- Ca-substituted perovskite SrTiO3 (5 Ca on Sr sites per 8 formula units), one quasi-random cell, stress-free, space group Pm, pseudocubic axes a ≤ b ≤ c: DFT (PBEsol) (remark: the same calculation in PBEsol on the r2SCAN+rVV10 structure missed its lab check) ε_∞ along a 6.22, high-frequency dielectric constant along b 6.06, ε^∞_cc 6.14
- BaSnO3 with the perovskite structure, (111) film at 0% biaxial strain, space group R-3c, pseudocubic axes a ≤ b ≤ c: DFT-LDA (remark: the same calculation in PBEsol on the r2SCAN+rVV10 structure missed its lab check; its symmetry isn't settled) ε_∞ along a 4.78, high-frequency dielectric constant along b 4.78, ε^∞_cc 4.78
- perovskite NaTaO3, (001) film at 0% biaxial strain, space group Pnma, pseudocubic axes a ≤ b: DFT (PBEsol) (remark: the same calculation in PBEsol on the r2SCAN+rVV10 structure missed its lab check) ε_∞ along a 5.27, high-frequency dielectric constant along b 5.26, ε^∞_cc 5.26
- anatase TiO2 with 2 Zn for Ti and 2 O vacancies in 8 formula units, lowest arrangement found, stress-free, space group P21, the ideal anatase cell's axes a ≤ b: PBEsol on r2SCAN+rVV10 geometries (remark: this method missed its lab check; the anatase cell is probably only metastable; the anatase cell is partly reconstructed) ε_∞ along a 5.38, high-frequency dielectric constant along b 5.23, ε^∞_cc 5.34
- rutile-structured TiO2, (111) film clamped to the lattice of RuO2, space group C2/m, the ideal rutile cell's axes a ≤ b: PBEsol on r2SCAN+rVV10 geometries (remark: this method missed its lab check) ε_∞ along a 7.30, high-frequency dielectric constant along b 7.30, ε^∞_cc 8.57
- Al-doped rutile TiO2 with 1 Al replacing Ti and 1 interstitial H per 16 formula units, lowest arrangement found, stress-free, space group P1, the ideal rutile cell's axes a ≤ b: PBEsol on r2SCAN+rVV10 geometries (remark: this method missed its lab check; the rutile cell can't hold a distortion that may lower it) ε_∞ along a 6.76, high-frequency dielectric constant along b 6.85, ε^∞_cc 8.13
- Al-substituted rutile TiO2 (16-f.u. supercell, 4 Al_Ti, 2 oxygen vacancies), lowest arrangement found, stress-free, space group C2/m, the ideal rutile cell's axes a ≤ b: PBEsol on r2SCAN+rVV10 geometries (remark: this method missed its lab check) ε_∞ along a 5.18, high-frequency dielectric constant along b 5.13, ε^∞_cc 6.44
- LaLuO3 with the perovskite structure, (001) film at +1% biaxial strain, space group P21/m, pseudocubic axes a ≤ b: DFT-LDA (remark: the same calculation in PBEsol on the r2SCAN+rVV10 structure missed its lab check) ε_∞ along a 4.73, high-frequency dielectric constant along b 4.51, ε^∞_cc 4.71
- anatase-type TiO2 with Ti-site co-doping by 1 Be and 2 Ta per 16 formula units, lowest arrangement found, stress-free, space group P1, the ideal anatase cell's axes a ≤ b: PBEsol on r2SCAN+rVV10 geometries (remark: this method missed its lab check) ε_∞ along a 6.44, high-frequency dielectric constant along b 6.38, ε^∞_cc 5.89
- RP-type layered perovskite Sr2TiO4, (001) film clamped to the lattice of SrMoO3, space group Fmm2, the ideal Ruddlesden-Popper cell's axes a ≤ b: DFT-LDA (remark: the same calculation in PBEsol on the r2SCAN+rVV10 structure missed its lab check; its symmetry isn't settled) ε_∞ along a 5.06, high-frequency dielectric constant along b 5.06, ε^∞_cc 4.87
- anatase-type TiO2 with Ti-site co-doping by 1 Al and 1 P per 8 formula units, lowest arrangement found, stress-free, space group P1, the ideal anatase cell's axes a ≤ b: DFT (PBEsol) (remark: the same calculation in PBEsol on the r2SCAN+rVV10 structure missed its lab check) ε_∞ along a 5.68, high-frequency dielectric constant along b 5.28, ε^∞_cc 5.15
- B1 MgO with 4 substitutional Be on the Mg sublattice per 16-formula-unit supercell, one quasi-random cell, (111) film clamped to the lattice of VN, space group P1, pseudocubic axes a ≤ b ≤ c: DFT (PBEsol) (remark: the same calculation in PBEsol on the r2SCAN+rVV10 structure missed its lab check; for one orientation of the dopants) ε_∞ along a 3.19, high-frequency dielectric constant along b 3.18, ε^∞_cc 3.19
- rutile TiO2 with 1 Ca for Ti and 2 Ta for Ti in 16 formula units, lowest arrangement found, stress-free, space group P1, the ideal rutile cell's axes a ≤ b: DFT-LDA (remark: the same calculation in PBEsol on the r2SCAN+rVV10 structure missed its lab check; the rutile cell can't hold a distortion that may lower it) ε_∞ along a 6.91, high-frequency dielectric constant along b 6.88, ε^∞_cc 7.99
- rutile-structured TiO2, (100) film at +2% biaxial strain, space group Pnn2, the ideal rutile cell's axes: DFT (PBEsol) (remark: the same calculation in PBEsol on the r2SCAN+rVV10 structure missed its lab check) ε_∞ along a 7.10, high-frequency dielectric constant along b 7.41, ε^∞_cc 8.26
- coherent, periodic multilayer of rock-salt-type MgO and BeO with layers parallel to (110), 3 and 1 cation planes in turn, stress-free, space group Pm, pseudocubic axes a ≤ b: DFT-LDA (remark: the same calculation in PBEsol on the r2SCAN+rVV10 structure missed its lab check) ε_∞ along a 3.11, high-frequency dielectric constant along b 3.11, ε^∞_cc 3.12
- anatase TiO2:La (2 La replacing Ti, 1 O vacancy, 16-formula-unit cell), lowest arrangement found, stress-free, space group P1, the ideal anatase cell's axes a ≤ b: DFT (PBEsol) (remark: the same calculation in PBEsol on the r2SCAN+rVV10 structure missed its lab check; the anatase cell is partly reconstructed; functionals give different space groups) ε_∞ along a 6.39, high-frequency dielectric constant along b 6.02, ε^∞_cc 5.79
- RP-type layered perovskite Sr4Ti3O10, (001) film at +0.5% biaxial strain, space group I4/mmm, the ideal Ruddlesden-Popper cell's axes a ≤ b: PBEsol on r2SCAN+rVV10 geometries (remark: this method missed its lab check) ε_∞ along a 5.74, high-frequency dielectric constant along b 5.74, ε^∞_cc 5.52
- (In + Cl)-doped rutile TiO2 (8-f.u. cell, 2 Ti replaced with In, 2 O replaced with Cl), lowest arrangement found, stress-free, space group Imma, the ideal rutile cell's axes a ≤ b: DFT-LDA (remark: the same calculation in PBEsol on the r2SCAN+rVV10 structure missed its lab check) ε_∞ along a 6.28, high-frequency dielectric constant along b 6.28, ε^∞_cc 6.86
- TiO2 (rutile phase, 8-f.u. supercell, 1 Ti replaced with C), stress-free, space group Cm, the ideal rutile cell's axes a ≤ b: DFT (PBEsol) (remark: the same calculation in PBEsol on the r2SCAN+rVV10 structure missed its lab check) ε_∞ along a 5.84, high-frequency dielectric constant along b 6.02, ε^∞_cc 7.34
- a (100) superlattice of rutile TiO2 and HfO2, 1 and 1 cation planes in turn, stress-free, space group Cmm2, the ideal rutile cell's axes: DFT-LDA (remark: the same calculation in PBEsol on the r2SCAN+rVV10 structure missed its lab check) ε_∞ along a 5.69, high-frequency dielectric constant along b 5.69, ε^∞_cc 6.10
- Sn-substituted perovskite SrTiO3 (7 Sn on Ti sites per 8 formula units), one quasi-random cell, stress-free, space group P-1, pseudocubic axes a ≤ b ≤ c: DFT (PBEsol) (remark: the same calculation in PBEsol on the r2SCAN+rVV10 structure missed its lab check) ε_∞ along a 4.58, high-frequency dielectric constant along b 4.59, ε^∞_cc 4.60
- BaZrO3 with the perovskite structure, (001) film at 0% biaxial strain, space group C2/m, pseudocubic axes a ≤ b: DFT-LDA (remark: the same calculation in PBEsol on the r2SCAN+rVV10 structure missed its lab check; its symmetry isn't settled) ε_∞ along a 4.92, high-frequency dielectric constant along b 4.91, ε^∞_cc 4.96
- anatase cell of 16 TiO2 units with Mg occupying 1 of the Ti sites and 1 of the interstitial sites, lowest arrangement found, stress-free, space group Pmm2, the ideal anatase cell's axes a ≤ b: PBEsol on r2SCAN+rVV10 geometries (remark: this method missed its lab check) ε_∞ along a 6.51, high-frequency dielectric constant along b 6.36, ε^∞_cc 5.92
- rutile TiO2 with 5 Zr for Ti in 8 formula units, one quasi-random cell, stress-free, space group Imm2, the ideal rutile cell's axes a ≤ b: DFT (PBEsol) (remark: the same calculation in PBEsol on the r2SCAN+rVV10 structure missed its lab check) ε_∞ along a 5.49, high-frequency dielectric constant along b 5.49, ε^∞_cc 6.41